Simulation summary

When Zn dissolved in MoSi₂ (molybdenum disilicide) (I4/mmm) (chemical-potential range limited by precipitation of the pure elements or by vacancies forming spontaneously, without other compounds as competing phases) is calculated with PBEsol on r²SCAN geometries (remark: the same calculation in r2SCAN missed its lab check; may not be converged with the cell's size; this route is in doubt), the equilibrium activation energy for diffusion by the Si vacancy mechanism, relative to its most stable site (Mo-rich limit) is 2.59 eV and the activation energy for Si-vacancy-mediated diffusion at equilibrium under Si-rich conditions, referenced to the most stable site is 3.49 eV.